Computed values

| crystal | system | method | remark | Ga_Ru–V_Ru pair migration barrier along [2-1-10] [eV] | Ga_Ru–V_Ru pair migration barrier along [01-10] [eV] |
|---|---|---|---|---|---|
| gallium interfacial diffusion at the coincidence-lattice interface of Ru(0001) against Ti-terminated TiN(111) | 16:13 coincidence cell, rotation angle 13.9°, TiN strained by 0.3% and 0.3% | RPBE | the same calculation in r2SCAN missed its lab check; an idealized interface | 2.01 | 2.01 |